Compound; System; Theory; Remark; Initial-state O 1s binding energy relative to the average for oxygen in the defect-free film [eV]; Initial-state O 1s core-level binding energy shift relative to the same atom in the defect-free structure [eV]
Ga2O3 in the amorphous phase; "O atom (bonded to 3 Ga; 2.90 Å from the defect) at interstitial H (charge -1; as H on metal; nearest metals Ga at 1.6 Å, Ga at 2.0 Å, Ga at 3.1 Å, Ga at 3.6 Å and Ga at 3.6 Å)"; DFT-r2SCAN; "not checked against measurements; a learned potential made the glass; usually not the lowest form at this charge; without the cell's charged background, about 0.2 eV higher per unit of positive charge; with the core hole its sign may differ"; 0.03; -0.40
amorphous oxide with a metal composition of In:Ga:Zn = 1:3:2; "O atom (bonded to 2 Ga and 1 Zn; 2.70 Å from the defect) at an O vacancy (charge 0; the missing O was bonded to 1 In and 2 Ga; nearest metals Ga at 1.8 Å, In at 1.8 Å, Ga at 2.8 Å, Ga at 3.3 Å and Zn at 3.3 Å)"; DFT-r2SCAN; "not checked against measurements; a learned potential made the glass; with the core hole its sign may differ"; -0.37; -0.09
amorphous oxide with a metal composition of In:Ga:Zn = 3:2:1; "O atom (bonded to 2 In and 1 Ga; 3.04 Å from the defect) at interstitial H (charge -1; as a hydroxyl; nearest metals Ga at 2.6 Å, Ga at 2.6 Å, In at 2.6 Å, Ga at 2.6 Å and In at 2.7 Å)"; DFT-r2SCAN; "not checked against measurements; a learned potential made the glass; it may ionize in a larger cell; metals trap two of the electrons, and in HSE06 such forms are almost never as stable as charge +1; without the cell's charged background, about 0.2 eV higher per unit of positive charge; with the core hole its sign may differ"; -0.14; -0.22
amorphous In-Zn mixed oxide with a molar In-to-Zn ratio of 1:2; "O atom (bonded to 1 In and 3 Zn; 3.14 Å from the defect) at an O vacancy holding one H (charge -1; as H on metal; the missing O was bonded to 3 Zn; nearest metals Zn at 1.7 Å, Zn at 1.7 Å, Zn at 2.8 Å, Zn at 3.1 Å and In at 3.1 Å)"; DFT-r2SCAN; "not checked against measurements; a learned potential made the glass; it may ionize in a larger cell; metals trap two of the electrons, and in HSE06 such forms are almost never as stable as charge +1; includes a lasting rearrangement of the glass; without the cell's charged background, about 0.2 eV higher per unit of positive charge; with the core hole its sign may differ"; 0.06; -0.13
amorphous oxide with a metal composition of In:Ga:Zn = 1:4:1; "O atom (bonded to 1 In and 2 Ga; 3.76 Å from the defect) at an O vacancy (charge +2; the missing O was bonded to 1 In and 2 Ga; nearest metals In at 1.8 Å, Ga at 2.2 Å, Ga at 2.5 Å, In at 3.2 Å and Ga at 3.5 Å)"; DFT-r2SCAN; "not checked against measurements; a learned potential made the glass; includes a lasting rearrangement of the glass; without the cell's charged background, about 0.2 eV higher per unit of positive charge; with the core hole its sign may differ"; 0.10; -0.37
amorphous In-Ga mixed oxide with a molar In-to-Ga ratio of 2:1; "O atom (bonded to 2 In and 2 Ga; 2.65 Å from the defect) at interstitial H (charge -1; as H on metal; nearest metals In at 1.8 Å, Ga at 2.5 Å, Ga at 2.8 Å, Ga at 2.9 Å and Ga at 3.0 Å)"; DFT-r2SCAN; "not checked against measurements; a learned potential made the glass; usually not the lowest form at this charge; includes a lasting rearrangement of the glass; without the cell's charged background, about 0.2 eV higher per unit of positive charge; with the core hole its sign may differ"; 0.36; 0.48
amorphous In-Ga mixed oxide with a molar In-to-Ga ratio of 1:1; "O atom (bonded to 3 In; 2.61 Å from the defect) at an O vacancy (charge +2; the missing O was bonded to 2 In and 1 Ga; nearest metals In at 2.3 Å, In at 2.4 Å, Ga at 3.3 Å, In at 3.4 Å and In at 3.6 Å)"; DFT-r2SCAN; "not checked against measurements; a learned potential made the glass; without the cell's charged background, about 0.2 eV higher per unit of positive charge; with the core hole its sign may differ"; 0.08; 0.37
amorphous Ga-Zn oxide (Ga:Zn = 1:1); "O atom (bonded to 2 Ga and 1 Zn; 2.11 Å from the defect) at an O vacancy (charge +2; the missing O was bonded to 1 Ga and 3 Zn; nearest metals Ga at 2.1 Å, Zn at 2.7 Å, Zn at 2.8 Å, Zn at 2.9 Å and Ga at 3.2 Å)"; DFT-r2SCAN; "not checked against measurements; a learned potential made the glass; includes a lasting rearrangement of the glass; without the cell's charged background, about 0.2 eV higher per unit of positive charge; with the core hole its sign may differ"; 0.41; 0.51
amorphous oxide with a metal composition of In:Ga:Zn = 2:1:1; "O atom (bonded to 2 In and 1 Ga; 3.70 Å from the defect) at interstitial H (charge -1; as H on metal; nearest metals In at 1.8 Å, In at 1.9 Å, Zn at 2.7 Å, Zn at 3.0 Å and In at 3.2 Å)"; DFT-r2SCAN; "not checked against measurements; a learned potential made the glass; usually not the lowest form at this charge; without the cell's charged background, about 0.2 eV higher per unit of positive charge; with the core hole its sign may differ"; -0.22; -0.30
amorphous Ga-Zn oxide (Ga:Zn = 2:1); "O atom (bonded to 2 Ga and 1 Zn; 3.56 Å from the defect) at interstitial H (charge -1; as a hydroxyl; nearest metals Ga at 2.4 Å, Ga at 2.6 Å, Ga at 2.8 Å, Ga at 2.9 Å and Ga at 3.1 Å)"; DFT-r2SCAN; "not checked against measurements; a learned potential made the glass; metals trap two of the electrons; without the cell's charged background, about 0.2 eV higher per unit of positive charge; with the core hole its sign may differ"; 0.07; 0.02
amorphous oxide with a metal composition of In:Ga:Zn = 2:3:1; "O atom (bonded to 1 In and 2 Ga; to 2 In and 2 Ga without the defect; 3.01 Å from the defect) at an O vacancy holding one H (charge -1; as H on metal; the missing O was bonded to 3 In; nearest metals In at 1.8 Å, In at 2.3 Å, In at 2.5 Å, Zn at 2.9 Å and Ga at 3.0 Å)"; DFT-r2SCAN; "not checked against measurements; a learned potential made the glass; metals trap two of the electrons, and in HSE06 such forms are almost never as stable as charge +1; without the cell's charged background, about 0.2 eV higher per unit of positive charge; with the core hole its sign may differ"; 0.41; -0.18
amorphous In-Ga oxide (In:Ga = 1:5); "O atom (bonded to 3 Ga; 3.05 Å from the defect) at an O vacancy holding one H (charge -1; as H on metal; the missing O was bonded to 3 Ga; nearest metals Ga at 1.8 Å, Ga at 1.8 Å, Ga at 2.0 Å, Ga at 3.3 Å and Ga at 3.6 Å)"; DFT-r2SCAN; "not checked against measurements; a learned potential made the glass; metals trap two of the electrons, and in HSE06 such forms are almost never as stable as charge +1; without the cell's charged background, about 0.2 eV higher per unit of positive charge; with the core hole its sign may differ"; 0.40; 0.06